DFT results

formula & space group & functional & bulk modulus [GPa] & observed \\
\hline
thallium tetrafluoroborate & Pnma & r2SCAN & 22 & bulk modulus 16.8 GPa \\